Calculated properties

| Compound | Space group | Functional | Remark | Net magnetic moment [μB/atom] |
|---|---|---|---|---|
| Li$_5$Co$_5$Fe$_2$Al$_2$O$_{14}$ | P2/m, #10 | r2SCAN+U | - | 0.00 |
| LiV$_2$MoRh$_4$Sb$_4$ | P$\bar{4}$2m, #111 | DFT-r2SCAN | - | 0.00 |
| Ta$_4$Si$_3$ | Cmcm, #63 | DFT-r2SCAN | - | 0.00 |
| BaAcGe3 | I-42d | DFT-HSE06 | - | 0.00 |
| TiCo$_5$Bi | P6$_3$mc, #186 | DFT-r2SCAN | - | 1.00 |
| SnMo$_3$SiN$_5$ | P$\bar{6}$2m, #189 | r2SCAN+rVV10 | - | 0.00 |
| BaCrHfO$_6$ | P$\bar{1}$, #2 | DFT-r2SCAN | - | 0.00 |
| KSrGeNbO$_6$ | P6$_3$/mmc, #194 | DFT-r2SCAN | - | 0.00 |
| Ag2Ta2Se5 | P-1 | r2SCAN+rVV10 | - | 0.00 |
| LaHfO$_2$(AsO$_4$) | Pc, #7 | r2SCAN+rVV10 | - | 0.00 |
| YCuO3 | P63cm | DFT-r2SCAN | - | 0.00 |
| Y$_2$Mn$_3$Ga | R$\bar{3}$m, #166 | DFT-r2SCAN | - | 0.00 |
| La$_2$NiInO$_6$ | Pmc2$_1$, #26 | r2SCAN+U | the magnetic order is undecided | 0.10 |
| Mo4RhB4 | Pmmm | DFT-r2SCAN | - | 0.00 |
| TiAg$_4$ | I4/m, #87 | DFT-r2SCAN | - | 0.00 |
| Sc$_2$TiSnO$_6$ | P$\bar{3}$1c, #163 | r2SCAN+rVV10 | - | 0.00 |
| CoIrO$_3$ | C2/m, #12 | r2SCAN+U | - | 0.00 |
| CaMn$_2$P$_2$ | I4/mmm, #139 | r2SCAN+rVV10 | - | 0.00 |
| BaLaSbO$_5$ | I4/mmm, #139 | DFT-r2SCAN | - | 0.00 |
| LiZn$_3$Sb$_5$ | P$\bar{4}$3m, #215 | r2SCAN+D4 | - | 0.00 |
| AgAu$_4$Zn$_4$Ga | P4/m, #83 | r2SCAN+rVV10 | - | 0.00 |
| Mo2Te3 | R-3 | r2SCAN+rVV10 | - | 0.00 |
| Ir2Si3 | Pnma | DFT-r2SCAN | - | 0.00 |
| MgMo$_2$O$_4$ | Fd$\bar{3}$m, #227 | DFT-HSE06 | - | 0.00 |
| AuTaO$_4$ | I2$_1$2$_1$2$_1$, #24 | DFT-r2SCAN | - | 0.00 |
| MnGa$_4$ | Im$\bar{3}$m, #229 | DFT-r2SCAN | - | 0.00 |
| NiGe4 | R-3m | DFT-r2SCAN | - | 0.00 |
| Co$_2$SiO$_4$ | I$\bar{4}$2d, #122 | DFT-r2SCAN | - | 0.00 |
| Fe$_2$NbSb | P3m1, #156 | r2SCAN+rVV10 | the magnetic order is undecided | 0.65 |
| FeScRuO$_5$ | I4/mmm, #139 | r2SCAN+U | - | 0.00 |
| CsTiTe2 | R-3m | DFT-r2SCAN | - | 0.00 |
| Ba$_3$Fe$_2$Sc$_2$As$_2$O$_5$ | I4/mmm, #139 | DFT-r2SCAN | - | 0.00 |